First-principles data

r2SCAN gives Rb2IrAgH6 (#164) a NN Ir–H separation of 1.68 Å, a NN Ag–H separation of 2.25 Å and a NN Rb–H separation of 2.98 Å.

r2SCAN gives brianite (Na2CaMg(PO4)2) a NN P–O separation of 1.52 Å, a NN Mg–O separation of 2.02 Å, a NN Na–O separation of 2.25 Å and a NN Ca–O separation of 2.35 Å.

r2SCAN predicts that EuMgPd (#62) has a NN Mg–Pd separation of 2.78 Å and a NN Eu–Pd separation of 3.14 Å.

r2SCAN+rVV10 predicts that Ti(NO3)4 (#14) has a NN N–O separation of 1.18 Å and a NN Ti–O separation of 2.06 Å.

r2SCAN+rVV10 predicts that K2CuSbCl6 (#1) has a NN Cu–Cl separation of 2.25 Å, a NN Sb–Cl separation of 2.51 Å and a NN K–Cl separation of 3.00 Å.

r2SCAN gives BaCu2P2 (#139) a NN Cu–P separation of 2.34 Å and a NN Ba–P separation of 3.35 Å.

r2SCAN gives BaScReO6 (#149) a NN Re–O separation of 1.88 Å, a NN Sc–O separation of 2.09 Å and a NN Ba–O separation of 2.70 Å.

r2SCAN gives ZrTi2Zn3 (#123) a NN Ti–Zn separation of 2.70 Å and a NN Zr–Zn separation of 2.88 Å.

r2SCAN gives Mg2TaPt9 (#123) a NN Mg–Pt separation of 2.75 Å, a shortest Pt–Pt bond length of 2.76 Å and a NN Ta–Pt separation of 2.76 Å.

r2SCAN gives Zr2TiNb (#123) a NN Zr–Nb separation of 3.00 Å and a NN Zr–Ti separation of 3.01 Å.

r2SCAN gives TaCo5Ga4 (#123) a NN Co–Ga separation of 2.47 Å and a NN Ta–Co separation of 2.64 Å.

r2SCAN gives TaOsSb (#216) a NN Os–Sb separation of 2.68 Å and a NN Ta–Os separation of 2.68 Å.

r2SCAN gives La2RuIrP2O2 (P-4m2) a NN Ir–P separation of 2.34 Å, a NN Ru–P separation of 2.34 Å and a NN La–O separation of 2.37 Å.

r2SCAN gives TiFe14Ga (#65) a shortest Fe–Fe bond length of 2.44 Å, a NN Fe–Ga separation of 2.50 Å and a NN Ti–Fe separation of 2.50 Å.

r2SCAN+rVV10 predicts that NaBiGeS3 (#11) has a NN Ge–S separation of 2.33 Å, a NN Bi–S separation of 2.74 Å and a NN Na–S separation of 2.80 Å.

r2SCAN+U+rVV10 predicts that K2NaCu2Cl6 (#12) has a NN Cu–Cl separation of 2.18 Å, a NN Na–Cl separation of 2.73 Å and a NN K–Cl separation of 3.10 Å.

r2SCAN predicts that Sr3Au3In8 (#12) has a NN Au–In separation of 2.78 Å and a NN Sr–In separation of 3.36 Å.

r2SCAN predicts that Cs2KMgF6 (#225) has a NN Mg–F separation of 1.97 Å, a NN K–F separation of 2.56 Å and a NN Cs–F separation of 3.22 Å.

r2SCAN predicts that AcBiO4 (#88) has a NN Bi–O separation of 2.01 Å and a NN Ac–O separation of 2.58 Å.

r2SCAN+rVV10 gives BaPt4Bi12 (#204) a NN Pt–Bi separation of 2.79 Å and a NN Ba–Bi separation of 3.74 Å.

r2SCAN+rVV10 gives BaPtS2 (#63) a NN Pt–S separation of 2.37 Å and a NN Ba–S separation of 3.13 Å.

r2SCAN+rVV10 gives Tl4Bi2S5 (#62) a NN Bi–S separation of 2.65 Å and a NN Tl–S separation of 2.88 Å.

r2SCAN predicts that Ta2Ir2SnGe (Pm) has a NN Ta–Ir separation of 2.56 Å, a NN Ir–Ge separation of 2.58 Å and a NN Ir–Sn separation of 2.64 Å.

r2SCAN+rVV10 gives La6S5 (#12) a NN La–S separation of 2.88 Å.